Simulation summary

Formula	Symmetry	Method	Result
tetragonal Ca₄S₃Se	P4/mmm	r²SCAN	gap slope with pressure -41.7 meV/GPa; computed gap slope with log volume 2.44 eV; computed least direct gap slope with log volume 2.44 eV; hydrostatic bulk modulus 58.6 GPa
monoclinic As₂BaLaSe₆	P2₁/c	r2SCAN+rVV10	electrons per atom (filled shells, Ba 5p) 6.0; band centre from the valence band top (filled shells, Ba 5p) -12.94 eV; electrons per atom (filled shells, La 5d) 1.8; electrons per atom (filled shells, La 4f) 0.2; band centre from the valence band top (filled shells, La 4f) -1.66 eV; electrons per atom (filled shells, As 4s) 1.8
tetragonal AlB₂Ni₅Zn₂	P4/mbm	r²SCAN	nearest neighbours (Ni–B) 2.00 Å; nearest neighbours (Zn–B) 2.41 Å; nearest neighbours (Ni–Al) 2.44 Å
tetragonal AgGaLa₂	P4/mmm	r²SCAN	absorption of a small sphere in water (400 to 700 nm) 20 μm²/μm³; absorption of a small sphere in water (700 to 1350 nm) 4.5 μm²/μm³
orthorhombic Al₅Mn₆Ti	Immm	r²SCAN	magnetisation 1.24 T; spin polarisation at Fermi level -33 %
tungsten bronze K₂LaO₁₅Ta₅	-	r²SCAN	mean electron mass 0.93 m_e
monoclinic InNa₂NpSe₄	P2/m	r2SCAN+rVV10	mean Bader basin volume (Na) 9.6 Å³; mean Bader basin volume (In) 17.6 Å³; mean Bader basin volume (Np) 21.6 Å³; mean Bader basin volume (Se) 36.0 Å³
cubic Co₃Cu₃O₁₂Te₂	I2₁3	r2SCAN+U	energy of formation -1.13 eV/atom
SrIrPdGa2	I-4m2	r²SCAN	wavelength (dip in reflectance) 740 nm; reflectance (dip in reflectance) 54 %
PdS2O7	P21/c	r2SCAN shifted to the HSE06 gap	refractive index at 589 nm (at 44° from a) 1.76; refractive index at 589 nm (along b) 1.78; refractive index at 589 nm (at 13° from c) 1.80
tetragonal CaMnP₂V	I4̄m2	r²SCAN	bulk modulus 59 GPa
monoclinic C₇H₅BF₂O₃	P2₁/c	HSE	computed band gap 3.40 eV
triclinic C₃₂H₁₆I₂N₈Sn	P1̄	r2SCAN+rVV10	field gradient Vzz (Sn) 13.1 ×10²¹ V/m²; field gradient's asymmetry (Sn) 0.17; field gradient Vzz (I) 40.7 ×10²¹ V/m²; field gradient's asymmetry (I) 0.01; quadrupole coupling size (I) 677 MHz; highest NQR line (I) 203 MHz
tetragonal GaLa₅Sn₂	I4/mcm	r²SCAN	electrons per atom (filled shells, Ga 4p) 2.1; band centre from the Fermi level (filled shells, Ga 4p) -1.12 eV; electrons per atom (filled shells, Sn 5s) 1.4; band centre from the Fermi level (filled shells, Sn 5s) -6.97 eV; electrons per atom (filled shells, Sn 5p) 3.0; band centre from the Fermi level (filled shells, Sn 5p) -1.65 eV
tetragonal CuPd₄Zn₅	P4/mmm	r²SCAN	unscreened plasma energy of free electrons 6.96 eV; least unscreened plasma energy over polarisations 6.59 eV; lowest plasmon 11.80 eV; plasmonic quality −ε1/ε2 at 633 nm 1.2; sunlight absorbed by an opaque piece 28 %; daylight through a 10 nm film 42 %
trigonal B₂F₈InMn	P3̄m1	r2SCAN+U	energy of formation -2.63 eV/atom
tetragonal Ba₂IrNSb	P4/mmm	r2SCAN+rVV10	nearest neighbours (Ir–N) 1.85 Å; nearest neighbours (Ba–N) 3.03 Å; nearest neighbours (Ba–Sb) 3.55 Å
Cs2RbYF6	P-1	HSE	computed band gap 8.45 eV
SrMg4	I4/m	r²SCAN	field gradient Vzz (Sr) -1.45 ×10²¹ V/m²; field gradient's asymmetry (Sr) 0.00; quadrupole coupling size (Sr) 10.7 MHz; highest NQR line (Sr) 1.78 MHz; field gradient Vzz (Mg) -0.37 ×10²¹ V/m²; field gradient's asymmetry (Mg) 0.66
trigonal B₂Ca₃GePt₉	P3̄m1	r²SCAN	absorption of a small sphere in water (400 to 700 nm) 17 μm²/μm³; absorption of a small sphere in water (700 to 1350 nm) 4.7 μm²/μm³
cubic CaPRh	P2₁3	r²SCAN	elastic constant (C11) 112 GPa; elastic constant (C12) 95.7 GPa; elastic constant (C44) 39.7 GPa
monoclinic Co₂GeSc₂	C2/c	r²SCAN	mean Bader basin volume (Sc) 11.2 Å³; mean Bader basin volume (Co) 17.6 Å³; mean Bader basin volume (Ge) 20.7 Å³
La12Fe6Sn	Im-3	r²SCAN	bulk modulus 37 GPa
orthorhombic C₄H₄AgF₄N₂NbO	Cmce	r2SCAN+rVV10	computed least direct gap 1.50 eV